Simulation summary

Crystal	Space group	experiment	Method	Result
tetragonal Hg$_5$S$_4$Te	I$\bar{4}$m2, tetragonal	-	GGA-PBEsol	cell volume per atom 27.2 Å³/atom
As	Pm-3m	-	LDA	average v$_F$ 16.42 10⁵ m/s
tetragonal PbLaScO$_4$	I4mm, tetragonal	-	SevenNet-0+D3(BJ) (machine-learned potential)	cell volume per atom 14.8 Å³/atom
body-centered tetragonal C	-	C (phase not stated): band gap 5.2 eV	GGA-PBE	calculated electronic band gap 2.64 eV